First-principles data

Q: What does RPBE on rescaled rev-vdW-DF2 geometries give for substitutional Nb replacing one Si atom at a depth of 5.1 Å beneath the Si-terminated C49-TiSi2(021) surface (axes a < c < b) (remark: the same calculation in rev-vdW-DF2 missed its lab check on pure metals; the real surface would probably be partly covered by its own adatoms)?
A: The E_sub (Nb replacing Si, solid Nb and Si as references) is 2.03 eV.

Q: What does RPBE on rescaled rev-vdW-DF2 geometries give for substitutional Hf replacing one N atom at a depth of 0.8 Å beneath the N-terminated ε-TaN(10-11) surface (structural relaxation displaces hafnium from the site) (remark: the same calculation in rev-vdW-DF2 missed its lab check on pure metals)?
A: The energy to substitute Hf for N, with Hf from Hf(s) and N released as gaseous NH3 minus 3/2 H2 is 1.70 eV.

Task: estimate the rev-vdW-DF2 result for the tetragonal MoSi2(110) surface (Mo/Si-terminated) containing one Sn-on-Si point defect at a depth of 4.5 Å (remark: this method missed its lab check on pure metals).
Answer: formation energy of substitutional Sn on the Si site (relative to bulk solid α-Sn and Si) 1.99 eV

Task: estimate the rev-vdW-DF2 result for one germanium atom incorporated on the titanium sublattice of Ti5Si3 at 1.1 Å below the Si/Ti-terminated (0001) face (remark: this method missed its lab check on pure metals).
Answer: E_sub (Ge replacing Ti, solid Ge and Ti as references) 1.90 eV and segregation energy ΔE_seg referenced to a like site 3.8 Å beneath the surface (negative values favour this site) -0.09 eV

Task: estimate the RPBE on rescaled rev-vdW-DF2 geometries result for Mg in place of one Si atom 5.4 Å below the Sc-terminated ScSi(010) surface (axes c < a < b) (remark: the same calculation in rev-vdW-DF2 missed its lab check on pure metals).
Answer: E_sub (Mg replacing Si, solid Mg and Si as references) 2.29 eV

Q: What does r2SCAN+rVV10 on rescaled rev-vdW-DF2 geometries give for Zn substituting for one Al atom at a depth of 2.1 Å in Al/Ru-terminated RuAl(110) (remark: the same calculation in rev-vdW-DF2 missed its lab check on pure metals; the slab may have a lower magnetic state)?
A: The E_sub (Zn replacing Al, solid Zn and Al as references) is 1.74 eV and the segregation energy ΔE_seg referenced to a like site 4.2 Å beneath the surface (negative values favour this site) is 0.01 eV.

Q: What does DFT (r2SCAN) give for Pd substituted at the Cu position in non-crystalline Cu50Ta50 (site average) (remark: not checked against measurements; a learned potential made the glass; only 2 sites gave a value)?
A: The E_sub (vs. bulk Pd and bulk Cu) is -0.58 eV.

Q: What does PBEsol on r2SCAN geometries give for Y substituted at the Ta position in non-crystalline Cu50Ta50 (site average) (remark: not checked against measurements; a learned potential made the glass; only 2 sites gave a value)?
A: The E_sub (vs. bulk Y and bulk Ta) is 0.84 eV.

Q: What does BEEF-vdW on rescaled rev-vdW-DF2 geometries give for one Ir atom replacing one Si atom 3.0 Å under the Si-terminated (111) face of NiSi2 (remark: the same calculation in rev-vdW-DF2 missed its lab check on pure metals)?
A: The E_sub (Ir replacing Si, solid Ir and Si as references) is 0.18 eV and the segregation energy ΔE_seg referenced to a like site 4.6 Å beneath the surface (negative values favour this site) is 0.32 eV.

Task: estimate the RPBE on r2SCAN geometries result for La substituted at the Ru position in non-crystalline Ru50Ti50 (site average) (remark: not checked against measurements; a learned potential made the glass).
Answer: E_sub (vs. bulk La and bulk Ru) 2.19 eV

Q: What does RPBE on r2SCAN geometries give for Ge substituted at the W position in non-crystalline Ta40W35Si25 (site average) (remark: not checked against measurements; a learned potential made the glass; only 2 sites gave a value)?
A: The E_sub (vs. bulk Ge and bulk W) is 0.39 eV.

Task: estimate the PBEsol on r2SCAN geometries result for Hf on Ta's site in amorphous Ni50Ta50 (mean over sites) (remark: not checked against measurements; a learned potential made the glass; only 2 sites gave a value).
Answer: E_sub (vs. bulk Hf and bulk Ta) 0.01 eV

Q: What does BEEF-vdW on rescaled rev-vdW-DF2 geometries give for H_Rh in Rh(110) (site depth 5.2 Å) (H displaced to one side of the vacant site, energy includes forming the vacancy) (remark: the same calculation in rev-vdW-DF2 missed its lab check on pure metals)?
A: The substitution energy of H for Rh, H from gaseous ½ H2, Rh returned to solid Rh is 1.67 eV.

Task: estimate the BEEF-vdW on rescaled rev-vdW-DF2 geometries result for the ZrSi2(021) slab with one Pd atom substituted at the Zr site 4.3 Å below its Si-terminated surface (in the c < a < b setting) (remark: the same calculation in rev-vdW-DF2 missed its lab check on pure metals).
Answer: E_sub (Pd replacing Zr, solid Pd and Zr as references) 3.11 eV and segregation energy ΔE_seg referenced to a like site 4.6 Å beneath the surface (negative values favour this site) 0.14 eV

Task: estimate the rev-vdW-DF2 result for the Mo3Si(110) slab with one Rh atom substituted at the Mo site 4.1 Å below its Si-terminated surface (remark: this method missed its lab check on pure metals).
Answer: E_sub (Rh replacing Mo, solid Rh and Mo as references) 0.59 eV

Task: estimate the PBEsol on r2SCAN geometries result for Bi substituted at the Ta position in non-crystalline Ni50Ta50 (site average) (remark: not checked against measurements; a learned potential made the glass; only 2 sites gave a value).
Answer: E_sub (vs. bulk Bi and bulk Ta) 1.35 eV

Q: What does r2SCAN+rVV10 on rescaled rev-vdW-DF2 geometries give for Rh substituting for one Co atom at a depth of 0.9 Å in Co/Si-terminated CoSi(100) (remark: the same calculation in rev-vdW-DF2 missed its lab check on pure metals; the slab may have a lower magnetic state; the clean slab may be magnetic)?
A: The energy to replace one cobalt atom with rhodium, using solid rhodium and ferromagnetic solid cobalt as reservoirs is -0.67 eV.

Q: What does r2SCAN+rVV10 on rescaled rev-vdW-DF2 geometries give for Pd in place of one Co atom 0.7 Å below the Si-terminated CoSi2(111) surface (remark: the same calculation in rev-vdW-DF2 missed its lab check on pure metals; the thin clean slab is slightly more stable with its upper planes slid)?
A: The energy to replace one cobalt atom with palladium, using solid palladium and ferromagnetic solid cobalt as reservoirs is -0.10 eV and the segregation energy ΔE_seg referenced to a like site 3.8 Å beneath the surface (negative values favour this site) is -0.62 eV.

Task: estimate the RPBE on r2SCAN geometries result for Zr on W's site in amorphous W4N (mean over sites) (remark: not checked against measurements; a learned potential made the glass).
Answer: E_sub (vs. bulk Zr and bulk W) -0.14 eV

Q: What does RPBE on rescaled rev-vdW-DF2 geometries give for one scandium atom incorporated on the rhodium sublattice of RhAl at 0.2 Å below the Al/Rh-terminated (110) face (remark: the same calculation in rev-vdW-DF2 missed its lab check on pure metals)?
A: The E_sub (Sc replacing Rh, solid Sc and Rh as references) is 0.89 eV and the segregation energy ΔE_seg referenced to a like site 4.3 Å beneath the surface (negative values favour this site) is -1.42 eV.

Q: What does BEEF-vdW on rescaled rev-vdW-DF2 geometries give for Rh_Ti in Ti(0001) (site depth 4.5 Å) (remark: the same calculation in rev-vdW-DF2 missed its lab check on pure metals; magnetic, but relaxed without spin)?
A: The E_sub (Rh replacing Ti, solid Rh and Ti as references) is -1.01 eV.